With DFT-LDA, we obtain for a Sn dopant on a Sb site (SnSb) in rhombohedral BiSbAs<sub>2</sub> in R3m, no. 160 (sublattice concentration 1/7) an electronic density of states near the Fermi level (within about 0.4 eV) of 0.202 states/eV per atom.

Calculations on a Zr dopant on a Ti site (ZrTi) in orthorhombic CaTi<sub>2</sub>O<sub>4</sub> in Cmcm, no. 63 (sublattice concentration 1/12) with HSE yield an electronic density of states near the Fermi level (within about 0.4 eV) of 0.219 states/eV per atom.

With HISS, we obtain for a neutral Sn vacancy defect (VSn) in hexagonal Mg<sub>3</sub>Ag<sub>3</sub>Sn in P6<sub>3</sub>/m, no. 176 (supercell of 28 atoms) an electronic density of states near the Fermi level (within about 0.4 eV) of 0.280 states/eV per atom.

With HSE, we obtain for an Ag dopant on an In site (AgIn) (8-fold site) in tetragonal In<sub>10</sub>Sn<sub>4</sub>Bi in I4/m, no. 87 (sublattice concentration 1/20) an electronic density of states near the Fermi level (within about 0.4 eV) of 0.327 states/eV per atom.